With r2SCAN, we obtain for a free-standing 1.13 nm thick (112) film of NbAs (I41md) (10 atomic layers, unlike faces with the top one Nb-terminated, with 3.2 N atoms/nm² adsorbed in an ordered layer on the top face) (remark: magnetic here, unlike the bulk, perhaps spuriously) a height of N above the film's highest atom of 1.17 Å and a shortest distance from adsorbed N to Nb of 1.90 Å.